Simulation summary

## AlIn5S2Se3Te, sheet
PBEsol results
remark: doubtful: the cell and its end members may not have kept one structure
mixing energy relative to isostructural In6TeSe3S2 and Al6TeSe3S2 sheets: -8.479 meV per atom